Crystal  Symmetry  System  Method  Calculated electronic band gap [eV]  observed
orthorhombic Y2FeS4  Cmc2_1  -  r2SCAN+rVV10  0.83  -
cubic Li4Si3(BF4)4F12  I-43m  -  DD-r2SCANH  14.84  -
monoclinic CaLuAgTe3  P2_1/m  -  an optimally tuned hybrid with spin-orbit coupling  1.37  -
tetragonal NiIn2Sn3  I4cm  without spin polarization  r2SCAN+rVV10  0.00  -
orthorhombic YbBeCl4  Pnna  start: r²SCAN  GW (G0W0@r2SCAN)  3.17  -
hexagonal RhZn3Sb3  P6_3/mmc  -  r2SCAN+rVV10  0.00  -
monoclinic TlFeO2  P2_1  -  hybrid DFT (HSE06)  3.44  -
tetragonal Sr2Fe3O6Se  I-42m  -  hybrid DFT (HSE06)  2.93  -
orthorhombic LaMoN3  Pna2_1  -  r2SCANh  1.77  -
monoclinic Zr2CuSi  P2_1/c  -  DFT (r2SCAN)  0.00  -
orthorhombic YAu3O6  Pmmn  -  DFT (r2SCAN)  1.36  -
trigonal B4CN4  P3m1  -  hybrid DFT (HSE06)  2.75  -
LaSc3O6  P63/mmc  -  DFT (r2SCAN)  2.58  -
tetragonal rubidium lead trichloride (RbPbCl3)  I4mm  -  r2SCAN+rVV10  3.50  -
orthorhombic YFe2SiC  Cmcm  -  DFT (r2SCAN)  0.00  band gap = 0 eV (a metal, no gap)
KNb6Te8  P-3  -  r2SCAN+rVV10  0.00  -